{"compound": "Pb3Sn2S3Se2", "space_group": "I4mm", "system": "(1 1 0) slab, d_slab = 5.9 Å", "method": "r2SCAN", "electron affinity χ [eV]": 2.8}
{"compound": "TaNbMoRh", "space_group": "F-43m", "system": "neutral Rh-on-Nb antisite, 32-atom cell", "method": "r2SCAN", "average outward relaxation of the first-neighbor shell around the defect [Å]": 0.061, "largest host-atom relaxation distance [Å]": 0.110}
{"compound": "CaMg6Zn6", "space_group": "P6/mmm", "method": "r2SCAN", "density of states within about 0.4 eV of the Fermi energy [states/eV per atom]": 0.296}
{"compound": "HfSnGe2O8", "space_group": "Pm", "system": "fluorine atom occupying an oxygen lattice site (F_{O}) (site 6 of 8), sublattice concentration 1/32", "method": "PBEsol", "ΔE_sub [eV]": 0.1}
{"compound": "copper(I) tetrathiophosphate", "space_group": "Pmn2_1", "system": "tellurium atom occupying a copper lattice site (Te_{Cu}) (site 1 of 2), sublattice concentration 1/12", "method": "mBJ", "total spin magnetic moment of the cell [μ_B]": 1, "max. atomic spin moment m_s [μ_B]": 0.366}
{"compound": "In6GaSb7", "space_group": "P1", "system": "neutral lithium in an interstitial position (Li_{i}), 28-atom host supercell, chemical potentials taken from the elemental phases", "method": "optB88-vdW", "remark": "doubtful: it includes the strain energy of another functional's geometry", "defect formation energy [eV]": -0.3}
{"compound": "Pd2AuZn3", "space_group": "P4/mmm", "system": "neutral antisite palladium on the gold sublattice (Pd_{Au}), 24-atom simulation cell", "method": "HSE06", "density of states within about 0.4 eV of the Fermi energy [states/eV per atom]": 0.247}
{"compound": "Ta2Nb3VC3", "space_group": "P3m1", "system": "titanium atom occupying a vanadium lattice site (Ti_{V}), sublattice concentration 1/4", "method": "GAM", "density of states within about 0.4 eV of the Fermi energy [states/eV per atom]": 0.458}
{"compound": "ordered Sr0.5Ca0.5O", "space_group": "I4_1/amd", "method": "PBEsol", "compression modulus [GPa]": 103}
{"compound": "Ba2Zn4Ga3Ge", "space_group": "C222", "system": "neutral gallium-site vacancy (V_{Ga}) (5-fold site), 30-atom simulation cell", "method": "HSE03", "density of states within about 0.4 eV of the Fermi energy [states/eV per atom]": 0.399}
{"compound": "MgHfSn2", "space_group": "R-3m", "method": "HISS", "density of states within about 0.2 eV of the Fermi energy [states/eV per atom]": 0.308, "average Fermi velocity [10⁵ m/s]": 9.827}
{"compound": "monostrontium ruthenate", "space_group": "P6_3/mmc", "method": "r2SCAN", "density of states within about 0.4 eV of the Fermi energy [states/eV per atom]": 0.332, "spin polarisation of the electronic states near the Fermi level [%]": -25.33, "max. atomic spin moment m_s [μ_B]": 0.812, "experimental value": "SrRuO3 (perovskite, Pnma): ordered moment = 1.4 μB (for Ru, neutron diffraction)"}
{"compound": "SrCa2Zn2", "space_group": "P4/mbm", "system": "cadmium atom occupying a calcium lattice site (Cd_{Ca}), 6.25% Cd doping", "method": "r2SCAN", "cell parameter a [Å]": 8.107, "cell length c [Å]": 4.587, "⟨d_NN⟩ (dopant site, 11-fold coordination) [Å]": 3.476, "volume change per atom [%]": -1.317}
{"compound": "Cu6ZnO8", "space_group": "Fm-3m", "system": "Mn substituting for Zn, 1 in 4", "method": "PBEsol", "remark": "doubtful", "total spin magnetic moment of the cell [μ_B]": 1.497}
{"compound": "Y3Ir7Ni2", "space_group": "C2/m", "system": "neutral yttrium-site vacancy (V_{Y}) (20-fold site), 36-atom host supercell, chemical potentials taken from the elemental phases", "method": "PET-OMat-S (machine-learned potential)", "defect formation energy [eV]": 5.1}
{"compound": "ZrNbMn2", "space_group": "P4/mmm", "system": "(1 1 0) slab, d_slab = 4.3 Å", "method": "optPBE-vdW", "remark": "doubtful: it includes the strain energy of another functional's geometry", "surface energy [J/m^2]": 2.1}